formula & space group & functional & result & measured \\
\hline
Pb$_{3}$Zr$_{10}$B$_{16}$ & P3m1 & r2SCAN & mass density 7.64 g/cm^3; ΔE vs. competing phases 35 meV/atom; cohesive energy 6.57 eV/atom; N(E$_{F}$) 0.20 per eV per atom & - \\
Ni$_{2}$Fe & P$\bar{3}$m1 & r2SCAN & mass density 8.75 g/cm^3; ΔE vs. competing phases 103 meV/atom; cohesive energy 4.68 eV/atom; N(E$_{F}$) 0.79 per eV per atom & Ni2Fe (awaruite, Pm-3m): density 8.1 g/cm³ (natural mineral, specific gravity, minor Co, S and SiO2) \\
Sn3(SO4)2(SeO4)4 & P-1 & r2SCAN+rVV10 & mass density 4.21 g/cm^3; ΔE vs. competing phases 37 meV/atom; cohesive energy 4.02 eV/atom & - \\
V$_{2}$Mg$_{3}$O$_{5}$ & C2/m & r2SCANh & calculated smallest direct band-gap energy E$_{g}$,dir 3.31 eV; mass density 4.45 g/cm^3 & - \\